Relaxed structures from a DFT study of these cases:
- an O vacancy with added F near the interface of Si4O5N2 on Si(001)
- an O vacancy near the interface of Si4O5N2 on Si(001)

They can include metastable forms and reference structures, such as a clean host or a free molecule. Learned potentials proposed many of the starting structures, and made any amorphous part.

A periodic cell (FH6N22O53Si154, net moment 1 μB), relaxed in r2SCAN:
236
Lattice="11.5491 0 0 0 11.5491 0 -0.5436 -0.5228 28.8671" pbc="T T T"
O 10.913 7.293 0.164
O 0.404 11.347 0.28
O 3.307 11.321 0.31
Si 10.311 11.418 0.5
Si 9.296 3.838 0.565
O 5.155 6.02 0.582
Si 4.576 7.53 0.648
Si 4.947 11.254 0.629
Si 2.193 3.555 0.66
Si 5.191 3.28 0.829
Si 9.471 7.448 1.016
Si 2.278 7.581 1.012
Si 1.85 11.348 1.113
Si 9.564 1.785 1.806
O 5.57 8.073 1.817
Si 5.475 5.234 2.033
Si 1.794 5.521 2.021
Si 9.556 9.583 1.96
Si 5.489 1.454 2.133
Si 1.839 1.821 2.229
Si 9.383 5.508 2.225
Si 5.542 9.661 2.281
Si 1.822 9.419 2.371
Si 7.588 1.717 3.257
Si 11.356 1.853 3.407
Si 7.393 5.599 3.412
Si 11.406 5.555 3.426
Si 7.622 9.65 3.387
Si 3.653 5.556 3.501
Si 11.345 9.451 3.511
Si 3.699 1.72 3.627
Si 3.694 9.56 3.73
Si 7.498 3.645 4.731
Si 7.504 7.604 4.702
Si 7.589 -0.069 4.816
Si 11.358 7.494 4.811
Si 11.369 11.443 4.782
Si 3.702 3.682 4.912
Si 11.381 3.697 4.856
Si 3.701 7.509 4.87
Si 3.648 11.441 5.046
Si 9.412 7.527 6.135
Si 9.483 -0.112 6.191
Si 1.749 3.679 6.233
Si 5.647 3.669 6.213
Si 9.416 3.696 6.159
Si 1.74 7.53 6.184
Si 5.645 7.551 6.179
Si 5.663 11.422 6.217
Si 1.675 11.428 6.251
Si 5.652 5.622 7.546
Si 9.425 5.624 7.536
Si 1.716 9.469 7.533
Si 5.623 9.477 7.545
Si 9.45 9.473 7.505
Si 1.731 1.776 7.608
Si 5.631 1.763 7.588
Si 9.459 1.789 7.565
Si 1.749 5.623 7.572
Si 3.687 1.749 8.918
Si 7.542 1.756 8.939
Si 3.703 5.63 8.912
Si 7.538 5.627 8.944
Si 11.36 5.627 8.922
Si 3.657 9.49 8.869
Si 7.544 9.486 8.904
Si 11.363 9.482 8.9
Si 11.37 1.776 8.953
Si -0.169 -0.163 10.309
Si 3.67 -0.173 10.282
Si 7.53 -0.166 10.315
Si -0.165 3.692 10.291
Si 3.692 3.674 10.258
Si 7.527 3.679 10.272
Si -0.167 7.583 10.268
Si 3.668 7.59 10.253
Si 7.537 7.579 10.275
Si 9.444 3.642 11.611
Si 1.779 3.655 11.63
Si 5.605 3.684 11.625
Si 1.757 7.557 11.646
Si 9.469 7.607 11.62
Si 5.591 7.656 11.605
Si 1.772 -0.173 11.679
Si 5.574 -0.167 11.66
Si 9.461 -0.158 11.678
Si 9.487 5.615 12.832
Si 5.546 5.693 12.846
Si 5.569 1.755 13.01
Si 1.765 5.586 12.955
Si 1.758 1.752 13.053
Si 9.447 1.757 13.05
Si 1.815 9.46 13.067
Si 5.625 9.517 13.11
Si 9.454 9.491 13.073
Si 7.526 5.77 14.043
Si -0.205 5.44 14.24
Si 3.701 5.672 14.311
Si -0.178 1.702 14.43
Si 7.485 1.723 14.381
Si 3.685 1.809 14.434
Si -0.14 9.426 14.389
Si 3.718 9.459 14.523
Si 7.567 9.614 14.523
Si 7.329 3.858 15.289
Si -0.084 7.37 15.514
Si 7.546 7.535 15.6
Si 3.629 3.799 15.748
Si -0.187 -0.238 15.808
Si 3.744 -0.103 15.815
Si -0.249 3.609 15.814
Si 3.747 7.479 15.873
Si 7.626 -0.023 16.053
Si 9.083 3.826 16.727
Si 9.535 7.094 16.743
Si 5.633 4.446 16.807
Si 5.787 6.792 16.945
Si 1.707 6.865 16.917
Si 1.75 0.177 17.015
Si 1.71 4.372 17.032
H 1.731 1.675 17.066
Si 5.588 -0.043 17.307
N 9.335 5.405 17.413
Si 9.676 -0.047 17.468
O 8.321 2.766 17.8
O 5.374 10.116 18.23
O 1.353 7.793 18.257
N 5.657 1.344 18.438
O 6.055 3.957 18.363
N 9.771 7.624 18.439
O 10.233 1.106 18.543
O 6.274 6.973 18.523
O 9.477 10.227 18.472
Si 6.909 2.599 18.61
O 1.927 3.742 18.559
Si 9.54 6.038 18.919
Si 1.844 -0.054 19.345
Si 9.377 8.945 19.441
F 11.102 5.473 19.516
N 3.556 -0.1 19.627
O 3.411 8.671 19.566
Si 4.429 9.947 19.558
Si 1.805 8.393 19.673
Si 4.541 1.324 19.79
Si 7.086 7.078 19.911
Si 10.858 1.318 20.035
N 1.037 1.485 19.953
Si 1.919 3.02 20.006
N 7.793 8.657 20.041
N 1.174 9.99 20.05
O 7.41 2.32 20.119
N 8.443 5.899 20.155
N 3.477 2.535 20.565
O 1.344 7.103 20.696
O 7.55 -0.303 20.811
O 10.369 9.025 20.778
O 5.402 9.697 20.828
O 10.598 0 20.929
O 10.149 2.515 20.89
O 1.281 4.298 20.958
Si 0.508 5.729 20.966
H 6.106 6.838 20.967
Si 7.005 9.749 21.089
Si 7.043 1.187 21.239
Si -0.104 10.2 21.189
N 5.363 1.169 21.348
Si 8.981 5.641 21.766
N 10.73 5.875 22.036
H 2.886 0.536 22.082
Si 3.872 1.618 22.076
O 8.618 4.148 22.238
Si 9.254 2.662 22.265
O 8.002 1.642 22.461
O 8.085 6.717 22.556
O 7.311 9.285 22.622
O 0.551 10.371 22.669
Si 7.218 7.833 23.34
O 5.636 7.434 23.371
O 3.943 2.056 23.644
O 10.189 2.457 23.556
Si 10.94 6.169 23.75
H 0.998 4.525 23.876
O 10.813 7.75 24.076
Si 1.014 10.899 24.163
N 0.843 5.437 24.294
O 3.227 8.106 24.325
O 2.522 -0.062 24.363
H 7.069 4.367 24.353
O 9.611 5.54 24.44
O 0.06 0.567 24.613
Si 4.702 7.522 24.695
Si 3.585 1.047 24.918
Si 10.493 1.677 24.943
N 7.832 7.758 24.931
N 0.876 9.497 25.125
N 7.091 4.963 25.169
Si 8.363 6.092 25.335
O 4.92 0.28 25.414
O 4.588 6.038 25.377
Si 10.905 8.77 25.354
O 9.787 9.927 25.422
Si 2.196 8.513 25.533
O 9.213 0.933 25.593
N 5.375 8.63 25.822
O 11.018 2.803 25.962
Si 1.34 5.546 25.964
Si 7.054 8.843 26.049
N 7.272 10.563 26.022
O 3.024 1.956 26.13
Si 5.718 5.152 26.175
O 1.787 7.079 26.168
Si 8.9 11.027 26.244
O 2.467 4.468 26.383
Si 5.93 -0.072 26.657
O 10.875 7.92 26.72
O 2.954 9.379 26.651
N 5.088 3.678 26.793
N 8.867 6.162 26.948
Si 3.396 3.289 27.02
N -0.002 5.259 27.007
Si 4.449 9.108 27.178
O 6.49 1.31 27.293
Si -0.396 3.616 27.352
O 6.292 6.049 27.41
Si 10.456 6.516 27.433
O 7.453 8.388 27.56
O 9.234 11.019 27.829
Si 6.073 2.759 27.934
N 5.097 10.545 27.877
Si 7.623 6.801 27.963
O 0.723 2.833 28.196
O 4.366 7.882 28.207
O 9.874 3.583 28.298
O 7.426 3.459 28.473
H 1.219 7.299 28.52
N 3.186 2.987 28.727

A periodic cell (FH6N22O53Si154, charge -1), relaxed in r2SCAN:
236
Lattice="11.5491 0 0 0 11.5491 0 -0.5436 -0.5228 28.8671" pbc="T T T"
O 10.913 7.293 0.162
O 0.411 11.342 0.264
O 3.307 11.319 0.3
Si 10.319 11.418 0.502
Si 9.295 3.834 0.566
O 5.155 6.019 0.578
Si 4.575 7.529 0.645
Si 4.947 11.255 0.632
Si 2.196 3.556 0.664
Si 5.191 3.279 0.833
Si 9.472 7.449 1.02
Si 2.279 7.58 1.015
Si 1.852 11.347 1.107
Si 9.564 1.782 1.803
O 5.579 8.078 1.802
Si 5.476 5.233 2.032
Si 1.794 5.519 2.022
Si 9.559 9.585 1.961
Si 5.49 1.452 2.132
Si 1.839 1.819 2.224
Si 9.383 5.505 2.223
Si 5.547 9.661 2.279
Si 1.824 9.421 2.37
Si 7.59 1.718 3.251
Si 11.357 1.85 3.404
Si 7.393 5.599 3.411
Si 11.405 5.555 3.425
Si 7.625 9.649 3.387
Si 3.654 5.556 3.5
Si 11.347 9.45 3.511
Si 3.699 1.721 3.623
Si 3.698 9.559 3.728
Si 7.494 3.644 4.732
Si 7.508 7.604 4.705
Si 7.593 -0.068 4.814
Si 11.358 7.494 4.814
Si 11.371 11.441 4.784
Si 3.701 3.681 4.912
Si 11.379 3.696 4.854
Si 3.701 7.509 4.873
Si 3.652 11.441 5.043
Si 9.414 7.526 6.14
Si 1.747 3.679 6.231
Si 5.646 3.672 6.214
Si 9.415 3.696 6.157
Si 1.74 7.53 6.187
Si 5.647 7.552 6.181
Si 5.667 11.422 6.217
Si 9.485 11.435 6.192
Si 1.679 11.426 6.251
Si 5.649 5.622 7.546
Si 9.428 5.622 7.535
Si 1.719 9.468 7.535
Si 5.624 9.479 7.544
Si 9.45 9.473 7.505
Si 1.732 1.776 7.605
Si 5.631 1.764 7.587
Si 9.46 1.789 7.563
Si 1.748 5.622 7.571
Si 3.687 1.749 8.918
Si 7.543 1.756 8.938
Si 3.702 5.63 8.914
Si 7.538 5.627 8.943
Si 11.361 5.626 8.924
Si 3.659 9.489 8.874
Si 7.545 9.487 8.905
Si 11.364 9.482 8.903
Si 11.37 1.775 8.951
Si -0.171 -0.161 10.312
Si 3.669 -0.172 10.285
Si 7.529 -0.166 10.317
Si -0.163 3.691 10.293
Si 3.692 3.674 10.26
Si 7.527 3.678 10.272
Si -0.166 7.582 10.27
Si 3.668 7.588 10.259
Si 7.538 7.58 10.276
Si 9.445 3.641 11.611
Si 1.78 3.653 11.631
Si 5.605 3.684 11.623
Si 1.758 7.557 11.644
Si 9.469 7.608 11.619
Si 5.593 7.654 11.604
Si 1.772 -0.171 11.68
Si 5.574 -0.167 11.661
Si 9.46 -0.157 11.681
Si 9.488 5.616 12.832
Si 5.546 5.69 12.845
Si 5.566 1.756 13.009
Si 1.764 5.587 12.954
Si 1.759 1.752 13.057
Si 9.446 1.758 13.054
Si 1.815 9.46 13.063
Si 5.624 9.517 13.109
Si 9.452 9.491 13.076
Si 7.525 5.768 14.045
Si -0.204 5.442 14.244
Si 3.7 5.673 14.313
Si -0.178 1.705 14.435
Si 7.483 1.724 14.383
Si 3.687 1.811 14.438
Si -0.139 9.425 14.391
Si 3.714 9.458 14.523
Si 7.564 9.611 14.527
Si 7.324 3.858 15.294
Si -0.086 7.37 15.517
Si 7.539 7.531 15.601
Si -0.192 -0.237 15.809
Si 3.744 -0.103 15.815
Si -0.246 3.615 15.817
Si 3.629 3.8 15.752
Si 3.741 7.479 15.876
Si 7.628 -0.027 16.052
Si 9.083 3.825 16.725
Si 9.53 7.1 16.735
Si 5.633 4.447 16.809
Si 5.782 6.787 16.942
Si 1.703 6.861 16.915
Si 1.748 0.18 17.012
Si 1.706 4.381 17.026
H 1.723 1.676 17.079
Si 5.591 -0.045 17.304
N 9.329 5.406 17.412
Si 9.674 -0.045 17.464
O 8.322 2.77 17.811
O 5.377 10.118 18.238
O 1.35 7.799 18.256
N 5.659 1.341 18.442
O 6.05 3.957 18.371
N 9.767 7.626 18.44
O 10.23 1.106 18.548
O 6.27 6.977 18.525
O 9.478 10.234 18.482
Si 6.909 2.601 18.611
O 1.926 3.744 18.559
Si 9.535 6.04 18.913
Si 1.842 -0.054 19.34
Si 9.377 8.947 19.439
F 11.102 5.475 19.517
N 3.555 -0.1 19.633
O 3.41 8.673 19.574
Si 4.428 9.948 19.56
Si 1.804 8.395 19.67
Si 4.541 1.324 19.789
Si 7.085 7.08 19.907
Si 10.858 1.318 20.035
N 1.037 1.486 19.956
Si 1.917 3.022 20.002
N 7.793 8.658 20.044
O 7.407 2.323 20.124
N 1.173 9.992 20.052
N 8.442 5.901 20.155
N 3.476 2.536 20.565
O 1.343 7.105 20.698
O 7.548 -0.302 20.817
O 10.367 9.027 20.781
O 5.4 9.698 20.834
O 10.6 0.003 20.936
O 10.148 2.515 20.893
O 1.281 4.298 20.96
Si 0.506 5.73 20.961
H 6.111 6.84 20.969
Si 7.004 9.749 21.09
Si 7.04 1.188 21.24
Si -0.105 10.201 21.188
N 5.36 1.168 21.351
Si 8.981 5.642 21.763
N 10.73 5.875 22.035
H 2.881 0.538 22.085
Si 3.868 1.619 22.073
O 8.619 4.149 22.24
Si 9.252 2.662 22.265
O 7.999 1.644 22.464
O 8.087 6.715 22.559
O 7.31 9.285 22.625
O 0.551 10.37 22.67
Si 7.218 7.832 23.339
O 5.636 7.431 23.37
O 3.941 2.057 23.643
O 10.186 2.456 23.557
Si 10.94 6.168 23.747
H 1.009 4.533 23.867
O 10.813 7.75 24.073
Si 1.014 10.898 24.162
N 0.844 5.439 24.293
O 3.227 8.103 24.323
O 2.522 -0.063 24.363
H 7.07 4.369 24.351
O 9.613 5.541 24.442
O 0.06 0.566 24.613
Si 4.703 7.52 24.695
Si 3.585 1.048 24.917
Si 10.493 1.677 24.944
N 7.832 7.757 24.931
N 0.876 9.495 25.123
N 7.092 4.963 25.167
Si 8.364 6.092 25.335
O 4.92 0.279 25.411
O 4.59 6.036 25.375
Si 10.905 8.768 25.352
O 9.788 9.927 25.418
Si 2.196 8.512 25.532
O 9.214 0.931 25.594
N 5.374 8.63 25.819
O 11.02 2.803 25.96
Si 1.34 5.544 25.964
Si 7.053 8.842 26.049
N 7.273 10.562 26.02
O 3.024 1.956 26.128
Si 5.719 5.15 26.176
O 1.788 7.078 26.167
Si 8.9 11.025 26.246
O 2.469 4.467 26.379
O 2.955 9.382 26.645
Si 5.929 -0.074 26.657
O 10.875 7.918 26.717
N 5.089 3.677 26.79
N 8.867 6.162 26.947
Si 3.397 3.289 27.022
N -0.003 5.258 27.004
Si 4.448 9.107 27.178
O 6.49 1.309 27.287
Si -0.395 3.615 27.354
O 6.294 6.049 27.407
Si 10.456 6.514 27.434
O 7.453 8.388 27.558
O 9.236 11.014 27.827
Si 6.072 2.757 27.937
N 5.097 10.543 27.874
Si 7.625 6.801 27.967
O 0.73 2.837 28.192
O 4.359 7.875 28.196
O 9.873 3.578 28.293
O 7.429 3.457 28.463
H 1.221 7.299 28.522
N 3.188 2.986 28.725

A periodic cell (FH6N22O53Si154, net moment 1 μB), relaxed in r2SCAN:
236
Lattice="11.5491 0 0 0 11.5491 0 -0.5436 -0.5228 28.8671" pbc="T T T"
O 10.923 7.295 0.155
O 0.404 11.345 0.299
O 3.31 11.319 0.32
Si 10.309 11.408 0.5
Si 2.204 3.551 0.645
Si 9.306 3.838 0.566
O 5.153 6.02 0.589
Si 4.576 7.531 0.65
Si 4.953 11.247 0.62
Si 5.203 3.279 0.82
Si 9.479 7.443 0.999
Si 2.276 7.585 1.009
Si 1.854 11.347 1.118
Si 9.567 1.783 1.806
O 5.555 8.066 1.839
Si 5.476 5.231 2.033
Si 1.797 5.521 2.013
Si 9.559 9.573 1.96
Si 5.49 1.453 2.13
Si 1.844 1.824 2.228
Si 9.384 5.511 2.224
Si 5.538 9.659 2.283
Si 1.823 9.418 2.376
Si 7.588 1.718 3.257
Si 11.358 1.856 3.406
Si 7.394 5.603 3.411
Si 11.409 5.554 3.422
Si 7.62 9.649 3.385
Si 3.651 5.557 3.5
Si 11.344 9.452 3.512
Si 3.702 1.722 3.627
Si 3.692 9.564 3.737
Si 7.499 3.648 4.728
Si 7.5 7.607 4.7
Si 7.584 -0.068 4.812
Si 11.357 7.495 4.808
Si 11.366 11.446 4.78
Si 3.7 3.684 4.912
Si 11.381 3.7 4.855
Si 3.699 7.51 4.87
Si 3.642 11.447 5.05
Si 9.408 7.531 6.132
Si 9.477 -0.107 6.187
Si 1.747 3.682 6.235
Si 5.646 3.673 6.21
Si 9.415 3.701 6.157
Si 1.736 7.533 6.184
Si 5.642 7.555 6.179
Si 5.66 11.427 6.217
Si 1.668 -0.112 6.253
Si 5.65 5.627 7.548
Si 9.417 5.63 7.536
Si 1.706 9.475 7.532
Si 5.618 9.482 7.546
Si 9.443 9.479 7.505
Si 1.722 1.783 7.615
Si 5.629 1.768 7.589
Si 9.452 1.794 7.564
Si 1.744 5.628 7.575
Si 3.684 1.757 8.917
Si 7.538 1.764 8.942
Si 3.699 5.635 8.911
Si 7.533 5.633 8.947
Si 11.351 5.635 8.922
Si 3.648 9.497 8.864
Si 7.538 9.492 8.906
Si 11.353 9.489 8.901
Si 11.356 1.784 8.956
Si 3.661 7.6 10.249
Si -0.182 -0.155 10.309
Si 3.663 -0.167 10.275
Si 7.524 -0.157 10.317
Si -0.187 3.701 10.292
Si 3.688 3.682 10.258
Si 7.52 3.687 10.276
Si -0.18 7.59 10.269
Si 7.53 7.587 10.279
Si 1.765 3.658 11.619
Si 5.599 3.693 11.633
Si 9.429 3.66 11.628
Si 1.745 7.566 11.644
Si 9.459 7.614 11.632
Si 5.581 7.665 11.61
Si 1.764 -0.158 11.671
Si 5.566 -0.161 11.659
Si 9.451 -0.15 11.688
Si 1.746 5.585 12.939
Si 9.456 5.631 12.861
Si 5.537 5.705 12.855
Si 5.556 1.758 13.01
Si 1.748 1.763 13.052
Si 9.434 1.771 13.058
Si 1.803 9.479 13.059
Si 5.623 9.526 13.114
Si 9.439 9.498 13.084
Si 7.498 5.808 14.084
Si -0.215 5.442 14.237
Si 3.673 5.671 14.288
Si -0.183 1.713 14.43
Si 7.465 1.727 14.381
Si 3.673 1.826 14.438
Si -0.145 9.444 14.386
Si 3.705 9.482 14.507
Si 7.554 9.61 14.542
Si 7.303 3.862 15.282
Si -0.032 7.379 15.493
Si 7.567 7.556 15.679
Si -0.185 -0.225 15.811
Si 3.731 -0.088 15.817
Si -0.251 3.618 15.822
Si 3.626 3.824 15.755
Si 3.726 7.485 15.817
Si 7.616 -0.009 16.062
Si 9.068 3.829 16.708
Si 9.625 7.098 16.746
Si 5.633 4.494 16.823
Si 1.722 6.882 16.94
Si 1.744 0.183 17.031
H 1.728 1.682 17.047
Si 5.703 6.868 16.974
Si 1.712 4.377 17.064
Si 5.575 -0.019 17.315
N 9.319 5.408 17.343
Si 9.677 -0.045 17.481
O 8.305 2.774 17.781
O 1.362 7.839 18.238
O 5.355 10.141 18.219
N 5.639 1.373 18.427
O 6.062 3.987 18.366
N 9.741 7.596 18.436
O 10.232 1.116 18.537
O 9.493 10.214 18.453
Si 6.904 2.615 18.615
O 1.964 3.723 18.559
O 5.774 7.166 18.594
Si 8.926 6.136 18.786
Si 1.832 -0.045 19.369
Si 9.35 8.924 19.425
F -0.279 5.494 19.45
N 3.549 -0.09 19.62
O 3.385 8.698 19.57
Si 4.417 9.95 19.557
Si 1.788 8.395 19.692
Si 4.534 1.332 19.794
Si 6.953 7.078 19.772
Si 10.854 1.335 20.04
N 1.033 1.498 19.958
Si 1.92 3.042 20.036
N 7.75 8.644 19.984
O 7.414 2.306 20.111
N 1.153 10.003 20.059
N 8.334 5.724 20.242
N 3.48 2.534 20.578
O 1.351 7.125 20.701
O 7.545 -0.321 20.792
Si 0.474 5.721 20.849
O 10.328 9.042 20.77
O 5.39 9.709 20.825
O 10.58 0.013 20.921
O 10.136 2.521 20.894
H 6.093 6.857 20.939
O 1.325 4.302 20.984
Si 6.998 9.725 21.064
Si 7.052 1.167 21.232
Si -0.137 10.206 21.189
N 5.369 1.165 21.343
Si 9.001 5.585 21.783
N 10.748 5.851 22.015
H 2.897 0.532 22.089
Si 3.883 1.615 22.078
Si 9.267 2.634 22.288
O 8.648 4.116 22.361
O 8.01 1.611 22.456
O 8.132 6.681 22.596
O 7.326 9.257 22.594
O 0.513 10.39 22.678
Si 7.244 7.807 23.319
O 5.656 7.418 23.371
O 10.229 2.365 23.547
O 3.957 2.045 23.651
H 1.239 4.698 23.745
Si 10.971 6.163 23.71
O 10.812 7.752 24.04
Si 1.022 10.881 24.168
H 7.093 4.38 24.332
N 0.875 5.464 24.298
O 3.24 8.081 24.333
O 2.536 -0.083 24.357
O 9.675 5.542 24.478
O 0.094 0.536 24.698
Si 4.72 7.504 24.687
Si 3.594 1.029 24.914
N 7.846 7.75 24.927
Si 10.511 1.647 24.96
N 0.893 9.467 25.115
N 7.124 4.949 25.167
Si 8.395 6.087 25.319
Si 10.915 8.748 25.325
O 4.93 0.264 25.417
O 4.611 6.019 25.373
O 9.802 9.912 25.423
Si 2.21 8.491 25.539
O 9.22 0.915 25.611
N 5.385 8.614 25.823
O 10.996 2.796 25.973
Si 1.358 5.542 25.959
Si 7.066 8.826 26.04
N 7.282 10.547 26.025
O 3.04 1.936 26.134
Si 5.745 5.137 26.163
O 1.826 7.066 26.214
Si 8.911 11.005 26.242
O 2.483 4.455 26.379
Si 5.943 -0.086 26.653
O 10.889 7.899 26.696
O 2.966 9.374 26.651
N 5.107 3.664 26.787
N 8.875 6.149 26.947
Si 3.412 3.278 27.006
N 0.017 5.252 27.008
Si 4.46 9.098 27.171
O 6.501 1.292 27.302
Si -0.387 3.615 27.349
O 6.3 6.026 27.418
Si 10.466 6.505 27.419
O 7.457 8.376 27.559
O 9.235 10.994 27.835
Si 6.089 2.748 27.924
Si 7.631 6.789 27.95
N 5.106 10.536 27.879
O 0.732 2.82 28.191
O 4.381 7.886 28.221
O 9.905 3.6 28.331
O 7.444 3.442 28.47
H 1.214 7.312 28.521
N 3.199 2.983 28.723

A periodic cell (FH6N22O53Si154, charge -1), relaxed in r2SCAN:
236
Lattice="11.5491 0 0 0 11.5491 0 -0.5436 -0.5228 28.8671" pbc="T T T"
O 10.875 7.33 0.19
O 3.292 11.333 0.348
O 0.378 11.358 0.322
Si 10.283 11.433 0.522
Si 9.275 3.844 0.569
O 5.108 6.027 0.596
Si 4.937 11.259 0.635
Si 2.173 3.552 0.676
Si 4.547 7.545 0.653
Si 5.162 3.271 0.835
Si 9.432 7.471 1.024
Si 2.25 7.595 1.032
Si 1.831 11.356 1.137
Si 9.548 1.8 1.831
O 5.533 8.07 1.845
Si 5.447 5.233 2.032
Si 1.783 5.528 2.033
Si 9.536 9.595 1.982
Si 5.477 1.455 2.152
Si 9.375 5.522 2.224
Si 1.827 1.827 2.256
Si 5.522 9.662 2.289
Si 1.806 9.428 2.395
Si 7.574 1.72 3.276
Si 11.342 1.862 3.426
Si 7.378 5.597 3.406
Si 11.393 5.562 3.432
Si 7.6 9.654 3.4
Si 3.639 5.562 3.513
Si 11.327 9.46 3.526
Si 3.69 1.721 3.646
Si 3.681 9.569 3.747
Si 7.488 3.651 4.737
Si 7.491 7.602 4.701
Si 7.572 -0.067 4.828
Si 11.35 7.499 4.816
Si 11.356 11.45 4.793
Si 3.693 3.687 4.921
Si 11.372 3.708 4.866
Si 3.693 7.514 4.878
Si 3.636 11.445 5.064
Si 9.401 7.529 6.134
Si 9.471 -0.108 6.196
Si 1.741 3.683 6.241
Si 5.639 3.671 6.219
Si 9.408 3.701 6.164
Si 1.731 7.533 6.188
Si 5.637 7.553 6.184
Si 5.652 11.424 6.23
Si 1.662 -0.114 6.261
Si 9.418 5.628 7.539
Si 1.707 9.472 7.536
Si 9.444 9.475 7.507
Si 1.724 1.782 7.617
Si 5.624 1.766 7.596
Si 9.454 1.792 7.569
Si 1.745 5.628 7.579
Si 5.648 5.625 7.552
Si 5.618 9.477 7.553
Si 3.681 1.752 8.924
Si 7.539 1.756 8.939
Si 3.7 5.63 8.915
Si 7.536 5.628 8.945
Si 11.355 5.63 8.924
Si 3.649 9.492 8.868
Si 7.542 9.488 8.905
Si 11.357 9.481 8.902
Si 11.364 1.778 8.959
Si -0.17 -0.165 10.309
Si 3.662 -0.173 10.281
Si 7.531 -0.162 10.313
Si -0.17 3.696 10.293
Si 3.694 3.676 10.262
Si 7.53 3.678 10.266
Si -0.169 7.584 10.269
Si 3.667 7.593 10.251
Si 7.542 7.581 10.271
Si 9.441 3.641 11.611
Si 1.778 3.655 11.632
Si 5.615 3.684 11.623
Si 1.755 7.556 11.648
Si 9.469 7.602 11.623
Si 5.597 7.66 11.596
Si 1.768 -0.176 11.687
Si 5.572 -0.165 11.65
Si 9.462 -0.159 11.678
Si 9.487 5.609 12.835
Si 5.57 5.699 12.833
Si 5.575 1.751 13.002
Si 9.456 1.758 13.047
Si 1.77 5.585 12.954
Si 1.752 1.753 13.058
Si 1.813 9.454 13.077
Si 5.631 9.519 13.098
Si 9.457 9.489 13.068
Si 7.536 5.783 14.055
Si -0.205 5.42 14.231
Si 3.726 5.675 14.277
Si -0.178 1.703 14.444
Si 7.493 1.707 14.365
Si 3.69 1.812 14.421
Si -0.147 9.406 14.392
Si 3.735 9.455 14.513
Si 7.567 9.62 14.509
Si 7.328 3.841 15.257
Si -0.114 7.339 15.505
Si 7.563 7.561 15.614
Si 3.634 3.82 15.715
Si -0.166 -0.253 15.801
Si 3.763 -0.102 15.794
Si -0.247 3.615 15.836
Si 3.776 7.461 15.844
Si 7.652 -0.026 16.048
Si 9.063 3.841 16.718
Si 5.643 4.439 16.79
Si 9.523 7.067 16.799
Si 1.716 6.914 16.886
Si 1.775 0.159 16.994
H 1.74 1.656 16.965
Si 5.809 6.793 16.96
Si 1.74 4.375 17.056
Si 5.612 -0.039 17.288
N 9.2 5.418 17.376
Si 9.712 -0.097 17.487
O 8.323 2.738 17.755
O 1.415 8.045 18.041
O 5.416 10.105 18.166
O 6.069 3.94 18.329
N 5.681 1.334 18.409
O 9.531 10.132 18.416
O 2.096 3.609 18.458
O 6.292 6.958 18.522
N 9.856 7.536 18.461
O 10.234 1.057 18.55
Si 6.927 2.583 18.597
Si 9.62 5.909 18.944
Si 1.873 -0.056 19.328
F 10.897 5.073 19.361
Si 9.449 8.87 19.44
O 3.449 8.677 19.465
Si 4.465 9.931 19.502
N 3.596 -0.115 19.567
Si 1.825 8.411 19.571
Si 4.569 1.303 19.779
N 1.066 1.453 19.899
Si 7.141 7.042 19.915
Si 10.894 1.294 20.045
Si 1.942 3.009 19.978
N 7.844 8.632 20.011
N 1.211 10.011 20.01
O 7.427 2.299 20.097
N 8.458 5.885 20.153
O 1.335 7.139 20.428
N 3.507 2.489 20.543
O 7.591 -0.321 20.799
O 1.272 4.207 20.822
O 10.414 9.016 20.772
O 5.448 9.686 20.763
O 10.646 -0.026 20.937
O 10.155 2.462 20.891
H 6.125 6.862 20.951
Si 7.048 9.722 21.053
Si 7.075 1.167 21.232
Si -0.048 10.175 21.174
N 5.393 1.134 21.335
Si 1.168 5.794 21.541
Si 9.086 5.647 21.763
H 2.927 0.49 22.074
Si 3.893 1.594 22.053
N 10.771 5.895 22.078
O 8.647 4.147 22.227
Si 9.277 2.67 22.261
O 8.017 1.642 22.452
O 8.07 6.658 22.577
O 7.314 9.246 22.593
O 0.6 10.338 22.665
Si 7.217 7.795 23.322
O 5.617 7.44 23.387
O 3.956 2.029 23.629
O 10.184 2.43 23.569
H 1.499 5.576 23.71
Si 10.905 6.191 23.758
O 10.657 7.797 24.073
Si 1.011 10.862 24.168
O 2.508 -0.07 24.39
H 7.05 4.39 24.375
O 3.189 8.082 24.386
N 0.777 5.537 24.464
O 9.624 5.531 24.544
O 0.035 0.513 24.625
Si 4.68 7.52 24.704
Si 3.567 1.055 24.91
Si 10.502 1.663 24.944
N 7.797 7.752 24.942
N 0.854 9.46 25.145
N 7.081 4.955 25.213
O 4.899 0.3 25.447
O 4.576 6.038 25.398
Si 8.352 6.095 25.355
Si 10.866 8.753 25.353
O 9.769 9.927 25.498
O 9.213 0.943 25.629
Si 2.171 8.495 25.604
N 5.351 8.641 25.834
O 11.042 2.766 25.987
Si 7.034 8.85 26.043
N 7.254 10.576 26.04
O 3.008 1.985 26.117
Si 1.309 5.591 26.064
Si 5.702 5.159 26.195
Si 8.882 11.044 26.269
O 1.865 7.093 26.367
O 2.444 4.506 26.496
Si 5.919 -0.056 26.669
O 10.873 7.891 26.724
O 2.938 9.431 26.673
N 5.068 3.685 26.823
Si 3.372 3.299 27.029
N 8.822 6.173 26.99
N -0.033 5.251 27.098
Si 4.43 9.132 27.181
O 6.489 1.319 27.321
Si -0.421 3.599 27.359
O 6.249 6.055 27.451
Si 10.416 6.514 27.455
O 7.415 8.408 27.572
O 9.187 -0.503 27.872
Si 6.047 2.764 27.946
N 5.086 10.564 27.899
Si 7.579 6.824 27.975
O 4.35 7.925 28.242
O 0.661 2.814 28.261
O 9.811 3.527 28.263
O 7.368 3.478 28.547
H 1.157 7.334 28.564
N 3.158 2.96 28.744
